Relaxed structures from a DFT study of Be on Ga's site next to Zr on Ga's site in Ga2O3 (C2/m); at a 4-fold site of Ga and a 6-fold site of Ga

They can include metastable forms, forms that only their symmetry keeps from distorting, and reference structures, such as a clean host or a free molecule. Many lattices were held, and may come from another functional. Learned potentials proposed many of the starting structures, and made any amorphous part.

A supercell with the defect (1 Be, 30 Ga, 48 O and 1 Zr atoms), relaxed in r2SCAN:
80
Lattice="-7.5171 -1.5199 5.6388 -6.1283 7.5996 -0.0022 -4.7395 -7.5996 -5.6432" pbc="T T T"
O -8.865 -3.049 -5.297
Ga -6.974 -6.092 -4.601
Ga -6.973 -3.064 -4.605
O -5.072 -6.102 -4.273
O -11.182 -1.527 -4.26
Ga -4.141 -4.56 -3.99
Ga -10.167 -3.03 -3.959
Ga -10.185 -0.008 -3.993
O -7.331 -7.602 -3.416
O -7.31 -4.568 -3.426
O -7.317 -1.556 -3.426
O -9.679 3.066 -2.254
O -9.693 -6.081 -2.18
O -9.69 -3.04 -2.194
O -3.593 -1.499 -2.202
O -9.712 -0.014 -2.228
Ga -12.971 -3.045 -1.674
Ga -6.791 -1.422 -1.663
Ga -12.937 0.017 -1.653
Ga -6.822 -4.53 -1.649
Be -6.777 1.472 -1.567
Ga -6.775 4.518 -1.551
O -5.907 2.901 -1.481
O -11.97 -4.569 -1.385
O -5.835 -2.997 -1.38
O -11.967 -1.526 -1.374
O -5.878 0.134 -1.355
O -11.937 1.543 -1.373
Ga -10.074 -7.615 -1.054
Ga -3.927 -3.028 -1.062
Ga -10.05 -1.513 -1.054
Ga -9.961 1.527 -1.095
Ga -10.059 -4.551 -1.042
Ga -3.99 0.015 -1.039
O -8.145 -1.513 -0.366
O -8.073 1.521 -0.427
O -8.161 -4.537 -0.334
O -14.3 -3.045 -0.348
O -14.288 -0.016 -0.334
O -2.06 -0.015 -0.344
O -8.168 4.571 -0.339
O -10.185 -0.004 0.321
O -10.186 3.045 0.307
O -10.274 -6.091 0.38
O -10.213 -3.047 0.36
O -16.339 -1.504 0.371
O -4.109 -1.518 0.355
O -4.102 1.531 0.364
Ga -8.307 -2.977 1.024
Ga -8.284 0.042 0.978
Ga -8.294 3.019 0.987
Ga -14.456 -1.575 1.095
Ga -8.358 6.079 1.058
Zr -14.458 1.454 1.297
O -12.581 -4.537 1.356
O -6.399 -3.061 1.389
O -12.531 -1.504 1.374
O -6.407 -0.001 1.414
O -12.419 1.512 1.386
O -6.404 3.047 1.369
Ga -11.555 -3.04 1.66
Ga -5.423 -1.525 1.677
Ga -11.443 -0.04 1.683
Ga -5.424 1.523 1.678
Ga -11.445 3.066 1.662
O -8.681 -1.483 2.183
O -8.699 1.53 2.175
O -8.716 4.537 2.197
O -8.696 -4.437 2.303
O -14.788 -0.14 2.41
O -11.074 6.071 3.448
O -11.009 -0.01 3.452
O -11.097 3.028 3.455
Ga -8.256 -1.531 3.97
Ga -8.249 1.513 3.961
O -7.245 -0.009 4.27
O -13.347 4.565 4.293
Ga -11.513 1.488 4.581
Ga -11.44 4.558 4.605
O -9.573 1.521 5.287

A supercell with the defect (1 Be, 30 Ga, 48 O and 1 Zr atoms), relaxed in HSE06:
80
Lattice="-7.5171 -1.5199 5.6388 -6.1283 7.5996 -0.0022 -4.7395 -7.5996 -5.6432" pbc="T T T"
O -8.859 -3.048 -5.285
Ga -6.968 -6.092 -4.602
Ga -6.968 -3.062 -4.603
O -5.065 -6.099 -4.274
O -11.173 -1.523 -4.264
Ga -4.143 -4.559 -3.987
Ga -10.172 -3.028 -3.963
Ga -10.187 -0.005 -3.992
O -7.306 -7.602 -3.417
O -7.285 -4.567 -3.425
O -7.293 -1.552 -3.423
O -9.722 -6.081 -2.185
O -9.714 -3.035 -2.197
O -3.615 -1.501 -2.204
O -9.733 -0.01 -2.225
O -9.709 3.067 -2.248
Ga -6.812 -4.528 -1.651
Ga -12.967 -3.043 -1.671
Ga -6.79 -1.421 -1.658
Ga -12.927 0.017 -1.657
Be -6.77 1.478 -1.571
Ga -6.775 4.508 -1.555
O -5.904 2.903 -1.452
O -11.979 -4.567 -1.378
O -5.842 -2.994 -1.371
O -11.972 -1.525 -1.37
O -5.882 0.131 -1.355
O -11.944 1.544 -1.365
Ga -10.08 -7.619 -1.064
Ga -10.067 -4.547 -1.052
Ga -3.931 -3.026 -1.059
Ga -10.053 -1.51 -1.052
Ga -9.96 1.529 -1.092
Ga -3.993 0.016 -1.043
O -8.164 -4.537 -0.35
O -14.303 -3.043 -0.357
O -8.148 -1.513 -0.37
O -14.29 -0.013 -0.353
O -2.06 -0.016 -0.353
O -8.078 1.521 -0.43
O -8.169 4.568 -0.348
O -10.185 -0.008 0.335
O -10.185 3.045 0.324
O -10.276 -6.091 0.386
O -10.211 -3.05 0.37
O -16.335 -1.5 0.381
O -4.105 -1.518 0.365
O -4.096 1.529 0.374
Ga -8.307 -2.978 1.028
Ga -8.282 0.041 0.981
Ga -8.291 3.02 0.991
Ga -14.455 -1.574 1.102
Ga -8.352 6.08 1.057
Zr -14.457 1.455 1.259
O -12.575 -4.538 1.356
O -6.396 -3.062 1.385
O -12.528 -1.506 1.369
O -6.401 -0.002 1.406
O -12.422 1.512 1.39
O -6.4 3.049 1.373
Ga -11.561 -3.04 1.658
Ga -5.429 -1.526 1.671
Ga -11.454 -0.038 1.682
Ga -5.431 1.524 1.669
Ga -11.455 3.063 1.664
O -8.657 -1.489 2.188
O -8.672 1.528 2.18
O -8.691 4.542 2.199
O -8.673 -4.457 2.297
O -14.765 -0.118 2.401
O -11.029 -0.011 3.449
O -11.101 6.068 3.444
O -11.114 3.026 3.454
Ga -8.248 -1.538 3.974
Ga -8.242 1.512 3.965
O -7.251 -0.012 4.274
O -13.352 4.555 4.297
Ga -11.513 1.486 4.581
Ga -11.443 4.554 4.604
O -9.572 1.521 5.279

A supercell with the defect (1 Be, 30 Ga, 48 O and 1 Zr atoms), relaxed in PBEsol:
80
Lattice="-7.5171 -1.5199 5.6388 -6.1283 7.5996 -0.0022 -4.7395 -7.5996 -5.6432" pbc="T T T"
O -8.866 -3.049 -5.299
Ga -6.972 -6.091 -4.6
Ga -6.971 -3.064 -4.603
O -5.069 -6.1 -4.272
O -11.179 -1.526 -4.259
Ga -4.139 -4.56 -3.987
Ga -10.168 -3.03 -3.958
Ga -10.185 -0.007 -3.991
O -7.336 -7.601 -3.417
O -7.315 -4.568 -3.426
O -7.321 -1.555 -3.426
O -9.671 3.066 -2.253
O -9.688 -6.08 -2.18
O -9.685 -3.04 -2.194
O -3.588 -1.5 -2.202
O -9.706 -0.014 -2.227
Ga -12.97 -3.045 -1.675
Ga -6.79 -1.424 -1.664
Ga -12.937 0.019 -1.654
Ga -6.823 -4.532 -1.65
Be -6.783 1.473 -1.569
Ga -6.775 4.518 -1.551
O -5.91 2.901 -1.486
O -11.972 -4.569 -1.385
O -5.838 -2.998 -1.38
O -11.971 -1.525 -1.375
O -5.881 0.132 -1.355
O -11.938 1.544 -1.375
Ga -10.074 -7.614 -1.056
Ga -3.929 -3.028 -1.064
Ga -10.052 -1.513 -1.056
Ga -9.962 1.527 -1.096
Ga -10.059 -4.552 -1.044
Ga -3.993 0.014 -1.043
O -8.145 -1.512 -0.366
O -8.073 1.521 -0.427
O -8.16 -4.543 -0.331
O -14.3 -3.044 -0.349
O -14.287 -0.006 -0.333
O -2.06 -0.015 -0.345
O -8.167 4.57 -0.338
O -10.187 -0.005 0.321
O -10.187 3.044 0.307
O -10.271 -6.091 0.382
O -10.213 -3.049 0.36
O -16.338 -1.501 0.371
O -4.109 -1.518 0.355
O -4.103 1.531 0.363
Ga -8.305 -2.978 1.026
Ga -8.283 0.042 0.98
Ga -8.293 3.019 0.992
Ga -14.455 -1.573 1.097
Ga -8.357 6.08 1.061
Zr -14.459 1.453 1.301
O -12.578 -4.537 1.356
O -6.397 -3.06 1.39
O -12.529 -1.503 1.373
O -6.406 -0.001 1.416
O -12.423 1.512 1.382
O -6.402 3.047 1.368
Ga -11.557 -3.039 1.661
Ga -5.423 -1.524 1.678
Ga -11.445 -0.037 1.684
Ga -5.424 1.524 1.679
Ga -11.448 3.064 1.662
O -8.686 -1.485 2.183
O -8.704 1.529 2.176
O -8.721 4.537 2.197
O -8.697 -4.441 2.302
O -14.789 -0.139 2.414
O -11.067 6.072 3.448
O -11.004 -0.009 3.451
O -11.091 3.027 3.454
Ga -8.255 -1.531 3.968
Ga -8.248 1.513 3.961
O -7.247 -0.009 4.27
O -13.348 4.564 4.292
Ga -11.517 1.489 4.577
Ga -11.44 4.558 4.601
O -9.573 1.521 5.287

A supercell with the defect (1 Be, 30 Ga, 48 O and 1 Zr atoms), relaxed in RPBE:
80
Lattice="-7.5171 -1.5199 5.6388 -6.1283 7.5996 -0.0022 -4.7395 -7.5996 -5.6432" pbc="T T T"
O -8.883 -3.052 -5.315
Ga -6.986 -6.091 -4.59
Ga -6.984 -3.065 -4.596
O -5.08 -6.102 -4.263
O -11.191 -1.532 -4.246
Ga -4.141 -4.56 -3.99
Ga -10.161 -3.032 -3.95
Ga -10.185 -0.011 -3.993
O -7.386 -7.601 -3.404
O -7.367 -4.567 -3.416
O -7.37 -1.557 -3.421
O -7.311 1.37 -3.202
O -9.615 3.069 -2.271
O -9.637 -6.082 -2.18
O -9.635 -3.046 -2.197
O -3.544 -1.495 -2.208
O -9.662 -0.021 -2.239
Ga -12.976 -3.048 -1.679
Ga -6.792 -1.418 -1.671
Ga -6.833 -4.532 -1.646
Ga -12.946 0.022 -1.646
Be -6.791 1.47 -1.573
O -5.913 2.894 -1.524
Ga -6.773 4.523 -1.544
O -11.962 -4.573 -1.4
O -5.831 -2.997 -1.397
O -11.966 -1.527 -1.387
O -5.879 0.142 -1.363
O -11.926 1.545 -1.398
Ga -10.062 -7.612 -1.055
Ga -3.919 -3.028 -1.078
Ga -10.045 -1.517 -1.065
Ga -9.947 1.526 -1.116
Ga -10.046 -4.558 -1.041
Ga -3.989 0.016 -1.049
O -8.132 -1.514 -0.358
O -8.052 1.522 -0.432
O -8.148 -4.552 -0.306
O -14.291 -3.046 -0.337
O -14.277 -0.003 -0.304
O -2.054 -0.015 -0.331
O -8.16 4.574 -0.327
O -10.221 -3.049 0.349
O -4.122 -1.518 0.342
O -10.194 -0.001 0.302
O -10.194 3.041 0.284
O -10.267 -6.093 0.383
O -16.347 -1.501 0.362
O -4.117 1.533 0.353
Ga -8.309 -2.98 1.033
Ga -8.289 0.042 0.978
Ga -8.301 3.017 0.992
Ga -14.463 -1.571 1.105
Ga -8.372 6.08 1.074
Zr -14.467 1.453 1.345
O -12.587 -4.535 1.365
O -6.401 -3.061 1.404
O -12.534 -1.501 1.385
O -6.414 -0.001 1.437
O -12.429 1.513 1.376
O -6.409 3.046 1.375
Ga -11.55 -3.038 1.662
Ga -5.416 -1.524 1.684
Ga -11.435 -0.035 1.684
Ga -5.419 1.523 1.689
Ga -11.437 3.063 1.658
O -8.733 -1.481 2.185
O -8.752 1.529 2.174
O -8.774 4.531 2.202
O -8.74 -4.429 2.316
O -10.96 -0.007 3.447
O -11.049 3.024 3.447
O -11.015 6.076 3.445
Ga -8.267 -1.526 3.965
Ga -8.258 1.512 3.955
O -7.239 -0.007 4.262
O -13.34 4.572 4.28
Ga -11.515 1.489 4.569
Ga -11.43 4.561 4.592
O -9.567 1.521 5.297
